With HISS, we obtain for a defect pair of Nb on the Hf site and Si on the Hf site (Nb$_\text{Hf}$–Si$_\text{Hf}$) in baddeleyite-type hafnia (N↑ − N↓ equivalent to 1 μB at q = 0 and 2 μB at q = -1, higher-lying local minimum at q = 0) (remark: the host also self-traps holes; such values missed their lab check) an emission bandwidth at 0 K for hole capture by a center of charge -1 of 0.57 eV.

Calculations on interstitial Br in Al (Fm-3m) (under 1 bar of Br2, if no compound forms) with PBEsol on rescaled r2SCAN geometries (remark: not checked against measurements; the small cell strains the interstitial, raising its energy) yield a log10 of the bromine solubility (atoms per host atom) at 100 °C of -57.8, a log10 of the bromine solubility (atoms per host atom) at 400 °C of -34.1 and a log10 of the bromine solubility (atoms per host atom) at 800 °C of -23.0.

Calculations on a defect pair of Ge on the Ga site and Mn on the Ga site (Ge$_\text{Ga}$–Mn$_\text{Ga}$) in wurtzite gallium nitride (P6$_3$mc) (lowest-energy configuration for each charge state) with HSE06 (remark: not checked against measurements) yield a minimum principal component of the elastic dipole tensor, charge state +1, Fermi level at the valence band maximum (positive for expansion) of -5.4 eV, an intermediate principal double-force moment of the defect (elastic dipole, positive = expansive), charge +1, Fermi level at the top of the valence band of 3.0 eV and a maximum eigenvalue of the elastic dipole tensor P$_{ij}$ for q = +1 and E$_F$ = E$_{VBM}$ (positive = expansive) of 4.3 eV.

With HISS, we obtain for the nitrogen-vacancy–hydrogen complex near the interface of Si$_3$N$_4$-capped polar GaN (depth 1.4 Å in a-Si$_3$N$_4$ from interface 2 with the N face (000$\bar{1}$) of GaN) (remark: one site in one model; not checked against measurements) a binding energy of H relative to a free H atom (positive if bound), charge state 0 before and after binding of 3.76 eV and a binding energy with respect to free atomic hydrogen for a Fermi level at the GaN conduction-band edge (positive means favourable) of 2.28 eV.

With harmonic transition-state theory on r2SCAN+rVV10//rev-vdW-DF2, we obtain for the elementary step CH$_3$Cl* + * → CH$_3$* + Cl* on Ni$_2$Al$_3$(10$\bar{1}$1) with Al termination (remark: the same calculation in rev-vdW-DF2 missed its lab check on barriers) a 200 °C forward rate constant, log10(k/s⁻¹) of 11.7, a 300 °C forward rate constant, log10(k/s⁻¹) of 12.0, a 400 °C forward rate constant, log10(k/s⁻¹) of 12.2, a log10(k$_{rev}$/s⁻¹) at 300 °C, per site at unit coverages of -12.7 and a log10 of the probability of reaction per surface impingement from the gas at 300 °C of 0.0.

With HSE06-D3(BJ)//r2SCAN+rVV10, we obtain for the etch step (*NH)SiF(CH3)2 + HF(g) + NH3(g) → *NH2 + NH3(g) + SiF2(CH3)2(g) (HF breaking the last Si-N back bond, with NH3 as the proton's relay) on OH-terminated SiO$_2$(101) (α-cristobalite, single silanols, 4.9 OH nm⁻²) (in-plane cell area of 1.63 nm²) a calculated HOMO–LUMO gap of the thin slab before the step, including surface states of 6.88 eV, a slab HOMO energy vs. vacuum before the reaction step of -7.90 eV, a slab conduction band minimum (CBM) including surface states, relative to vacuum, before reaction of -1.02 eV, a calculated electronic gap of the thin product slab (surface states included, no gas-phase products present) of 6.97 eV, a position of the slab's highest occupied electronic level after the step and loss of any gaseous product (vacuum level set to zero) of -8.25 eV and a lowest unoccupied orbital energy ε$_{LUMO}$ of the slab relative to E$_{vac}$ (post-step, any volatile product removed) of -1.28 eV.

With PBEsol, we obtain for the band of the Al-O stretch of OH bonded to two Al (one mode per cell) at the reacting site after the step O-H* + SiMe2(NMe2)2 → O-SiMe2(NMe2)* + HNMe2 on (0001)-oriented α-Al$_2$O$_3$ with a hydroxylated surface (15.3 bridging OH sites/nm²) (simulation cell of 1.4 nm²) (remark: not checked against measurements; the product may have lower forms; less sure, as it couples to atoms that were held) a surface-normal component of the infrared intensity per cell of 29 km/mol.

With r²SCAN, we obtain for a Zn atom (bonded to 4 O at 1.95 to 2.13 Å) in amorphous In-Ga-Zn-O (In:Ga:Zn = 3:2:1) (quenched, defect-free, sample ID 8) (remark: such values missed their lab check; a learned potential made the glass) a ⁶⁷Zn NMR quadrupolar coupling parameter C_Q of 27.1 MHz and an electric-field-gradient (EFG) asymmetry η of 0.40.

With r2SCAN+rVV10, we obtain for 2H-MoTe2 (P63/mmc) with Nb on 4.17% of the Mo sites (5.4×10²⁰ cm⁻³) (bulk layered crystal, periodic array of neutral dopants, at the undoped r2SCAN+rVV10 lattice) (remark: not checked against measurements; rough, as the carriers share unlike valleys) an average linear lattice strain if the cell were allowed to relax of -0.009 %, a Δc/c upon cell relaxation of -0.587 %, a relative change in lattice parameter perpendicular to c at zero stress of 0.280 %, a Δa/a per unit doping concentration of -0.16 Å³ and a calculated change in E$_g$ due only to the lattice strain from the dopants of -0.038 eV.

With RPBE//r2SCAN+rVV10, we obtain for the reaction SnH3* → SnH2* + H* (decomposition of an adsorbed fragment; the group's H moves to a surface Si atom that is three or more bonds from its site, and its Sn atom bonds to a surface Si atom that is two bonds from its site) at the two atoms of one dimer (Si-SnH3 and Si-H) on otherwise clean Si(001)-(2×1) surface (surface supercell of 2.36 nm²) (remark: not checked against measurements; a state with two lone dangling bonds may have a lower, spin-polarized form) a reaction energy ΔE of -0.77 eV.

With optB88-vdW//rev-vdW-DF2, we obtain for the reaction Ni(CH2CHCH2)(Cp)* → Ni(CH2CHCH)(Cp)* + H* on Si-terminated NiSi2(111) precovered with 5.2 I per nm² (A = 1.15 nm²) (remark: the same calculation in rev-vdW-DF2 missed its lab check on clean surfaces' barriers; the barrier may be too high, as the path starts above the reactants' lowest state; the barrier may be too low, as DFT didn't follow the whole path) an E$_a$ from the adsorbed reactant of 0.94 eV.

With r²SCAN, we obtain for H_i in a-In-Sn-Zn-O (In:Sn:Zn = 4:1:1) (-1 charge state, hydroxyl O coordinated to In (2.19 Å), Sn (2.29 Å) and In (2.55 Å), H 2.42 Å from its second-nearest O) (remark: a learned potential made the glass; this method's wavenumbers just missed their lab check) a harmonic O-H stretching frequency of 3674 1/cm, a length of the O–H bond of 0.970 Å and a Bader charge on H of 0.57 e.

With r2SCAN molecular dynamics, we obtain for one impact of a neutral 50 eV Ar atom on clean (110)-oriented tungsten surface (θ$_i$ = 75° from the normal, impact parameters b$_1$ = 1.79 Å and b$_2$ = 1.24 Å (both top-layer W), T$_s$ = 0 K) (remark: the error in the total energy is over a tenth of the energy lost; one trajectory, not a mean) a kinetic energy of the retained atoms at the end of the 225 fs run of 0.27 eV, a change in potential energy ΔU at the end of the trajectory, t = 225 fs of 0.18 eV and a heat carried away to the surrounding material via damping during the entire 225 fs simulation of 0.10 eV.

With DD-r2SCAN, we obtain for W on the Si site (W$_\text{Si}$) in beta-silicon carbide (total magnetization (μB): 1 for q = +1, 2 for q = 0) (remark: such values missed their lab check) a relaxation energy in charge state +1, from the equilibrium geometry of charge state 0 of 0.32 eV, a Huang–Rhys factor S for relaxation in charge state +1 from the geometry of charge state 0 of 3.8, an effective vibrational energy ħΩ of the charge +1 state along the +1/0 configuration coordinate of 78 meV, a relaxation energy in charge state 0, from the equilibrium geometry of charge state +1 of 0.32 eV, a Huang–Rhys factor S for relaxation in charge state 0 from the geometry of charge state +1 of 3.7 and an effective vibrational energy ħΩ of the charge 0 state along the +1/0 configuration coordinate of 77 meV.

Calculations on the third transition state in the aqueous cleavage of the Si-Si bond of SiH(OH)-Si on an edge of a ten-atom cage cut from silicon and capped with H, as on a (100) face (a cluster model of silicon) by F⁻ with NH4⁺ (3 further explicit waters, etchant at 1 mol/L, its parts already together, associative path; at this point: H transfer) with B3LYP-D4/C-PCM yield a Si-Si bond distance (bond to the leaving group) of 4.155 Å and a magnitude of the imaginary wavenumber of 960 1/cm.

Calculations on BAs (F-43m) with 3.12% of the As atoms replaced by S (1.1×10²¹ cm⁻³) (periodic charge-neutral doping, pristine r2SCAN lattice constants, SOC not included) with HSE06 on r2SCAN geometries (remark: not checked against measurements) yield a change in VBM energy due to doping, with the host atom cores as reference of -0.080 eV, an unfolded weight at the valence band edge E$_v$ of 99 %, a fraction of the valence band edge state on sulfur of 1.1 %, a dopant-induced CB edge shift (host-core reference) of -0.110 eV, a fraction of spectral weight preserved at the conduction band edge of 96 % and a sulfur character of the conduction band edge of 4.9 %.

With LC-ωPBE-D3(BJ)/SMD//B3LYP-D4, we obtain for the aqueous cleavage of the Si-O bond of SiF-O at a corner of the prism Si6O9, on the edge between its two triangles, whose other corners bear H (a cluster model of SiO2) by water (pure water, 3 explicit water molecules added, associative alternative to the lowest pathway identified) (remark: this method missed its lab check) an overall free-energy barrier ΔG‡ (25 °C, largest climb from the reactants or any earlier minimum) of 59.6 kJ mol⁻¹.

Calculations on Co on the In site (Co$_\text{In}$) in cubic indium(III) oxide (In site of S$_6$ symmetry, charge state +1, 1 unpaired electrons, carrier scattering excluded, 1×10^20 cm^-3 defects) with r2SCAN + T-matrix and Boltzmann transport (remark: this method missed its lab check on dopants that give free carriers; the defect's scattering is probably a little low; leaves out scattering by the defect's spin or reorientation; the change in the bonds probably reaches beyond the atoms calculated) yield a lattice thermal conductivity at 300 K with a boundary scattering length of 20 nm of 3.56 W m-1 K-1, a lattice thermal conductivity at 300 K with a boundary scattering length of 100 nm of 5.95 W m-1 K-1 and a lattice thermal conductivity at 300 K with a boundary scattering length of 1000 nm of 10.1 W m-1 K-1.

With LAK on r2SCAN geometries, we obtain for an O atom (bonded to 1 In and 3 Zn; to 1 In and 4 Zn without the defect; 3.96 Å from the defect) at an O vacancy (charge +2; the missing O was bonded to 1 Ga and 3 Zn; nearest metals Zn at 2.2 Å, Ga at 2.2 Å, Zn at 2.2 Å, Zn at 2.6 Å and Ga at 3.2 Å) in amorphous In-Ga-Zn-O (In:Ga:Zn = 2:1:3) (remark: such values missed their lab check; a learned potential made the glass; includes a lasting rearrangement of the glass) a C_Q (e²qQ/h) of ¹⁷O of 1.74 MHz.

Calculations on a polar Pca2_1 Hf$_{0.5}$Zr$_{0.5}$O$_2$(001) slab between the (110) faces of two molybdenum electrodes shorted together (8 cation planes thick, ordered alloy, bcc Mo strained to fit the film, abrupt single-domain model, polarization counted from cubic fluorite, with Ti in place of all the outermost cations at its top interface) with TASK on r2SCAN+rVV10 geometries (remark: not checked against measurements; such voltages were far off in lab checks, mostly with the wrong sign) yield a built-in voltage V$_{bi}$ (top minus bottom electron barrier, D = 0) of 0.09 V.

With r2SCAN+rVV10, we obtain for Pca2₁ ZrO$_2$ ((011) film, 0% biaxial strain, homogeneous switching with exchange of the polar and spacer layers) a volume per cation at the transition state of 34.06 Å³ and a calculated E$_g$ (at the transition state) of 4.72 eV.

With RPBE on rescaled r2SCAN geometries, we obtain for a freestanding nanowire (growth direction [110], diameter 0.77 nm) of AuAl$_2$ (purple plague) (Fm$\bar{3}$m) (11-atom Al$_7$Au$_4$ repeat unit) (remark: not checked against measurements) a formation energy per atom relative to the bulk compound at 0 K (chemical potential of excess atoms taken from gold metal) of 0.568 eV atom⁻¹ and an excess energy per unit nominal surface area at 0 K with metallic gold as the reference for surplus atoms of 0.94 J/m^2.

Calculations on the band of the symmetric N-C stretch of CH3 bonded to N (3 modes per cell) at the reacting site after the step N-H* + Hf(NMe2)4 → N-Hf(NMe2)3* + HNMe2 on saturated AlN(10$\bar{1}$0) with one Al–NH$_2$ bond per topmost Al and one N–H bond per topmost N (simulation cell of 0.9 nm²) with rev-vdW-DF2 (remark: the product may have lower forms) yield an intensity-weighted average harmonic wavenumber of 944 1/cm.

With LAK ΔSCF on r2SCAN geometries, we obtain for an In atom (neighbours O at 2.05, 2.06, 2.07, 2.09 and 2.52 Å; nearest metal Zn at 3.18 Å; 2.58 Å from the defect) at interstitial H (charge +1; as a hydroxyl; nearest metals In at 2.6 Å, In at 2.7 Å, In at 2.8 Å, In at 2.9 Å and Ga at 3.1 Å) in amorphous In-Ga-Zn-O (In:Ga:Zn = 4:2:3) (remark: not checked against measurements; a learned potential made the glass; without the cell's charged background, about 0.2 eV higher per unit of positive charge) an In 3d core-level binding energy shift relative to the In average in the defect-free film of 0.25 eV.